Calculated properties

At the PET-MAD-S 1.6+D3(BJ) (machine-learned potential) level, a sheet of SnSSe (+1.2% biaxial strain in its plane) shows an E_strained − E_unstrained of 3.285 meV atom⁻¹ and an average in-plane stress (tensile positive) of 1.059 N/m. At the PET-MAD-S 1.6 (machine-learned potential) level, LaRhSi3 (space group I4mm) (+1.2% shear strain between [100] and [001]) shows an E_strained − E_unstrained of 0.582 meV atom⁻¹ and a shear stress σs of 0.834 GPa. At the PBE+D3(BJ) level, O1-NiO2 (space group P-3m1) (+1.5% biaxial strain in the (0001) plane, other dimensions held) shows an E_strained − E_unstrained of 5.063 meV atom⁻¹ and a direction-averaged in-plane stress σip (positive for tension) of 5.692 GPa. According to PET-OMat-S (machine-learned potential), TiZn2 Laves phase (-1.5% biaxial strain in the (0001) plane) has an E_strained − E_unstrained of 4.449 meV atom⁻¹ and a direction-averaged in-plane stress σip (positive for tension) of -3.231 GPa. At the PBE+D3(BJ) level, AlSb (+0.8% uniaxial strain along [110]) shows an E_strained − E_unstrained of 0.439 meV atom⁻¹ and a tension-positive uniaxial stress of 0.613 GPa. According to GFN1-xTB (tight binding), ordered Ga0.75Al0.25As0.75Sb0.25 (space group Cm) (+3.6% shear strain between [010] and [100]) has an E_strained − E_unstrained of 2.029 meV atom⁻¹ and a shear stress σs of 0.738 GPa. According to PBE, InAuO (space group Cmme) (-0.75% biaxial strain in the (001) plane) has an E_strained − E_unstrained of 0.280 meV atom⁻¹ and a direction-averaged in-plane stress σip (positive for tension) of -0.266 GPa. According to MACE-MPA-0 (machine-learned potential), ordered SrHf0.5Ti0.5O3 (space group I4/m) (+2% uniaxial strain along [110]) has an E_strained − E_unstrained of 3.725 meV atom⁻¹ and a tension-positive uniaxial stress of 4.466 GPa. According to PBEsol, GaAl2N3 (space group P3m1) (+4.5% shear strain between [11-20] and [1-100]) has an E_strained − E_unstrained of 9.168 meV atom⁻¹ and a shear stress σs of 6.053 GPa. According to PBE+D3(BJ), BiTaTe4 (space group Pmn2_1) (+0.8% biaxial strain in the (001) plane) has an E_strained − E_unstrained of 0.565 meV atom⁻¹ and a direction-averaged in-plane stress σip (positive for tension) of 0.419 GPa. At the PBE level, In3SbP2 (space group I-4m2) (-0.5% biaxial strain in the (110) plane) shows an E_strained − E_unstrained of 0.269 meV atom⁻¹ and a direction-averaged in-plane stress σip (positive for tension) of -0.315 GPa. At the PBEsol level, Pb2TiSnO6 (space group Pmm2) (-1.2% biaxial strain in the (001) plane) shows an E_strained − E_unstrained of 2.641 meV atom⁻¹ and a direction-averaged in-plane stress σip (positive for tension) of -2.494 GPa. At the PET-OMat-S (machine-learned potential) level, LaHg2 (space group P6/mmm) (-3% biaxial strain in the (0001) plane) shows an E_strained − E_unstrained of 13.34 meV atom⁻¹ and a direction-averaged in-plane stress σip (positive for tension) of -2.612 GPa. According to PBE, ordered Ge0.25Si0.75 (space group P3m1) (+2.4% biaxial strain in the (0001) plane) has an E_strained − E_unstrained of 14.84 meV atom⁻¹ and a direction-averaged in-plane stress σip (positive for tension) of 4.524 GPa. At the PBE level, LaGaSc2O6 (space group R3) (-3.6% biaxial strain in the (10-10) plane) (remark: doubtful) shows an E_strained − E_unstrained of 24.86 meV atom⁻¹. At the PBE level, ZnCdBi4O12 (space group Pm) (+1.6% biaxial strain in the (100) plane) shows an E_strained − E_unstrained of 2.970 meV atom⁻¹ and a direction-averaged in-plane stress σip (positive for tension) of 2.273 GPa.